Computed values

compound; functional; interfacial distance [Å]
Ir(111) on Li2SiO3(100) (lithium metasilicate structure); r2SCAN+rVV10; 2.59
MnP-structured PdSi(011)/Al(111) interface; r2SCAN+rVV10; 1.89
K-terminated cubic perovskite-structured KMgF3(001)/Fe(110) interface; r2SCAN+rVV10; 2.63
orthorhombic perovskite-structured CaZrO3(001)/TiN(001) interface; r2SCAN+rVV10; 2.06
HfO2(001) (baddeleyite type)/Ga(010) interface; r2SCAN+rVV10; 1.67
zircon-structured YVO4(110)/Rh(111) interface; r2SCAN+rVV10; 1.80
rhombohedral oxyfluoride-structured YOF(0001)/W(110) interface; r2SCAN+rVV10; 2.25
rock salt-structured NbN(110)/Au(001) interface; r2SCAN+rVV10; 2.01